First-principles data

| formula | symmetry | case | expt. | theory | remark | result |
|---|---|---|---|---|---|---|
| Sn2GeSi5 | Cmm2 | - | - | r2SCAN+SOC | - | calculated band gap 0.3 eV |
| GeSi<sub>7</sub> | No. 8 | -1.6% (001) biaxial strain | - | PBEsol | - | energy relative to the unstrained cell 6.168 meV/atom; mean in-plane stress, positive in tension -3.058 GPa |
| Ga<sub>2</sub>Se<sub>2</sub>Te | No. 109 | +4.5% (100) biaxial strain | - | PBEsol | doubtful | mean electronic relative permittivity 6.898; long-wavelength refractive index (mean over directions) 2.626 |
| AlY<sub>4</sub>Ga<sub>3</sub> | No. 123 | - | - | PET-OMat-S (machine-learned potential) | without LO-TO splitting | highest zone-center phonon frequency 255 cm-1 |
| La<sub>2</sub>O<sub>3</sub> | No. 148 | - | La2O3 (hexagonal, P-3m1): formation enthalpy -428.7 kcal/mol (298.15 K) | r2SCAN+rVV10 | - | formation energy -3.6 eV/atom |
| ZnGa<sub>2</sub>STe<sub>2</sub>Se | No. 1 | -0.8% (100) biaxial strain | - | PET-MAD-S 1.6 (machine-learned potential) | - | energy relative to the unstrained cell 0.843 meV/atom; mean in-plane stress, positive in tension -0.628 GPa |
| MgCaTe2 | P4/mmm | - | - | PET-OMAD-S (machine-learned potential) | without LO-TO splitting | highest zone-center phonon frequency 205 cm-1 |
| WSi<sub>3</sub>C<sub>4</sub> | No. 38 | -1.5% (001) biaxial strain | - | rSCAN | - | density of states within about 0.2 eV of the Fermi level 0.228 states/eV per atom |
| RuNiMgGa | No. 216 | - | - | HISS | - | volume 13 Å³/atom |
| Cu2CoHfSe4 | I-42m | - | - | PBEsol | - | formation energy -0.4 eV/atom |
| Cd<sub>6</sub>MgS<sub>7</sub> | No. 160 | - | - | GW (G₀W₀@r2SCAN) | - | calculated smallest direct gap 2.354 eV |
| HgTl<sub>2</sub>SnI<sub>4</sub> | No. 12 | - | - | OFR2 | - | formation energy -0.7 eV/atom |